Calculated properties

When Mn substituting for Mg (site 1 of 3) in wadsleyite (Mg2SiO4) [Imma] (1 in 8) is calculated with r2SCAN+rVV10, the calculated widest band gap in the vicinity of the Fermi level is 2.599 eV and the calculated E_gap (HOMO-LUMO) is 2.599 eV. In the lab, undoped Mg2SiO4 (forsterite, Pnma) shows a band gap of 8.8 eV.
We ran PET-OMat-S (machine-learned potential) on a neutral Nb vacancy (next to 4 Nb and 4 W) in Nb3WMo2 [Cmmm] (24-atom cell, from the pure elements) and found that its E_f is 3.5 eV.
We ran vdW-DF2 on a tungsten-for-barium substitution (W_Ba) in trigonal BaSi2 (sublattice concentration 1/9) and found that its ΔE_sub is 4.1 eV.
We ran PBEsol on the (110) surface plane of Ga2GeBi [I-42d] (10.6 Å thick) and found that its E_vac − EF is 4.3 eV.
When a (100) slab of potassium lithium sulfide (KLiS) (~13 Å thick) is calculated with HISS+SOC, the calculated minimum direct energy gap is 3.833 eV.
We ran HSE06 on an antimony-for-niobium substitution (Sb_Nb) in cubic NbC (sublattice concentration 1/16) and found that its density of states N(E) averaged over approximately EF ± 0.4 eV is 0.285 states/eV per atom.
When a cobalt-for-copper substitution (Co_Cu) in intermetallic Sc4Rh2AuCu [R-3m] (sublattice concentration 1/4) is calculated with r2SCAN+rVV10, the density of states N(E) averaged over approximately EF ± 0.4 eV is 0.572 states/eV per atom.
When NiPdSi2 [P4mm] is calculated with PBEsol+DMFT, the maximum PM-phase persistent d-shell moment is 0.015 μ_B, the largest instantaneous d-shell moment m_inst is 0.959 μ_B and the m*/m_band is 1.066.
We ran r2SCAN on palladium nickel fluoride (Pd2NiF8) [C2/m] (remark: not the ground state; doubtful) and found that its net spin moment is 0.2 μB per atom.
When a beryllium-for-aluminum substitution (Be_Al) (site 2 of 2) in D022 Al3Nb (sublattice concentration 1/27) is calculated with r2SCAN, the density of states N(E) averaged over approximately EF ± 0.4 eV is 0.201 states/eV per atom.
We ran MVS on a bismuth-for-tin substitution (Bi_Sn) in SnCd2GeP4 [I-4] (sublattice concentration 1/4) (remark: doubtful) and found that its total magnetic moment per cell is 0.161 μ_B and its largest atomic spin magnetic moment is 0.010 μ_B.
We ran r2SCAN on Nb2W2Ge3Si5 [Pmm2] and found that its cell length a is 4.643 Å, its cell length b is 4.645 Å and its length of lattice vector c is 8.110 Å.
When the (10-10) surface plane of intermetallic FePt2 [P-62m] (19.1 Å thick) is calculated with r2SCAN+rVV10, the E_vac − EF is 5.1 eV.
We ran HSE06 on the (11-20) surface plane of TiPo [P63/mmc] (5.6 Å thick) and found that its calculated band-gap energy is 0.0 eV.
When magnesium hafnium antimonide (MgHfSb) [Fmmm] is calculated with r2SCAN, the volume is 23 Å³ per atom.
We ran r2SCAN on a palladium-for-nickel substitution (Pd_Ni) in intermetallic Mo3Ni [Pm-3n] (sublattice concentration 1/8) and found that its cell length a is 4.872 Å, its average nearest-neighbor distance at the 12-coordinate dopant site is 2.771 Å and its volumetric strain based on volume per atom is 0.948 %.